1. CdSnTe4Zn2(100) slab (C2/m, #12), 6.8 Å film: optPBE-vdW density of states within about 0.2 eV of the Fermi level 0.271 states/eV per atom
2. BrIS2Sc2 (Pmm2, #25), tellurium on the bromine site, 1 in 4: LDA net spin moment of the cell 1 μB, largest spin moment on one atom 0.357 μB
3. In3BAs2Sb2 (Cm): PBEsol volume 26.7 Å³ per atom
4. Cu3Au-type MnNi3, molybdenum on the manganese site, 1 in 8: PBEsol density of states within about 0.4 eV of the Fermi level 1.049 states/eV per atom, spin polarisation near the Fermi level 18.29 %, net spin moment of the cell 31.34 μB, largest spin moment on one atom 3.174 μB
5. AlAs3B3N (Amm2, #38): GFN1-xTB (tight binding) mean electron effective mass 0.30 electron masses
6. N2Zr3 (R-3c, #167), neutral boron interstitial defect, 30-atom cell, N-rich: r²SCAN formation energy -0.62 eV
7. MoRh4Zr5(110) slab (P4/mmm, #123), 9.3 Å film: HSE06 (remark: doubtful) density of states within about 0.2 eV of the Fermi level 0.491 states/eV per atom
8. MoTa2V3 (R-3m, #166), niobium on the vanadium site, 1 in 12: r²SCAN (remark: doubtful: the average over energy may be far from the value at the Fermi level itself, and can even change the other way) density of states within about 0.4 eV of the Fermi level 0.652 states/eV per atom
9. AlMg3Sc4(110) slab (P4/mmm, #123), 7.4 Å film: PBEsol work function 3.86 eV
10. AgCl7Cs2 (C2/m, #12), neutral chlorine vacancy defect (2-fold site), 30-atom cell, from the pure elements: PBEsol formation energy 0.89 eV
11. AlCuPdZn (P4mm, #99), neutral aluminum-on-palladium antisite defect, 32-atom cell: vdW-DF-cx density of states within about 0.4 eV of the Fermi level 0.273 states/eV per atom
12. Ru2ScZr (Fm-3m, #225): PBEsol formation energy -0.63 eV per atom